We ran r²SCAN on the 197Au Mössbauer spectrum of Na4AuPu3S8 (space group C2/m) and found that its quadrupole splitting (Au) is 0.73 mm/s, its field gradient Vzz (Au) is 6.68 ×10²¹ V/m² and its field gradient's asymmetry (Au) is 0.39.

When a N-on-Si substitution (N_Si) in Os₂Si₃ (osmium sesquisilicide) (space group Pbcn) (on the 8d position, fractional coordinates 0.13, 0.4, 0.4) is calculated with HSE06, the transition level above valence band (+1/0) is 0.68 eV, the transition level below conduction band (+1/0) is 0.74 eV, the transition level above valence band (0/-1) is 0.81 eV, the transition level below conduction band (0/-1) is 0.62 eV, the transition level above valence band (-1/-3) is 0.88 eV and the transition level below conduction band (-1/-3) is 0.55 eV.

We ran r²SCAN on YScPtAu (space group P4mm) and found that its field gradient Vzz (Pt) is -5.43 ×10²¹ V/m², its field gradient's asymmetry (Pt) is 0.00, its field gradient Vzz (Au) is -4.74 ×10²¹ V/m², its field gradient's asymmetry (Au) is 0.00, its quadrupole coupling size (Au) is 62.7 MHz and its highest NQR line (Au) is 31.3 MHz.

When ZrNbCo₂ (space group P2₁/m) is calculated with r²SCAN + SOC, the orbital moments (spins along [0.06 0 1], Zr) is -0.001 μB, the orbital moments (spins along [0.06 0 1], Nb) is 0.000 μB, the orbital moments (spins along [1 0 0.23], Zr) is -0.010 μB and the orbital moments (spins along [1 0 0.23], Nb) is -0.011 μB.

When C₁₄H₁₆N₂O₈Zn (space group P1̄) is calculated with r²SCAN + SOC, the undoped conductivity over relaxation time (900 K) is 3.8e-05 ×10¹⁸ per Ω m s.

We ran HSE06 + SOC on Ca₃SbAs (space group Pmmn) and found that its undoped Seebeck coefficient (600 K) is -94 μV/K.

When Mn(CO3)(O2) (space group P1) is calculated with r²SCAN+U+rVV10, the field gradient's asymmetry (Mn) is 0.15.

We ran HSE06 + SOC on BaCa₂BiAs (space group P4mm) and found that its undoped Seebeck coefficient (a, 900 K) is -521 μV/K and its undoped Seebeck coefficient (c, 900 K) is -819 μV/K.

When MnFe₂Zn₆ (space group C2/m) is calculated with r²SCAN + SOC, the orbital moments (spins along [0.87 0 1], Mn) is 0.013 μB, the orbital moments (spins along [0.87 0 1], Fe) is 0.050 μB, the orbital moments (spins along b, Mn) is 0.012 μB and the orbital moments (spins along b, Fe) is 0.052 μB.

We ran r²SCAN on Cu₂ZnGeTe₂S₂ (space group C2) and found that its rms displacement at 298 K (S, a) is 0.094 Å, its rms displacement at 298 K (S, b) is 0.096 Å and its rms displacement at 298 K (S, c) is 0.096 Å.

When CrPaSiO₆ (space group P3̄1c) is calculated with r²SCAN + SOC, the magnetic anisotropy constant is 0.071 MJ/m³ and the magnetic anisotropy energy is 0.042 meV per magnetic atom.

We ran r²SCAN+rVV10 on recoil-free γ-ray resonance absorption by iridium-193 in Pt₃IrTe₈ (space group C2/m) and found that its quadrupole splitting (Ir) is 1.71 mm/s, its field gradient Vzz (Ir) is 11.0 ×10²¹ V/m² and its field gradient's asymmetry (Ir) is 0.19.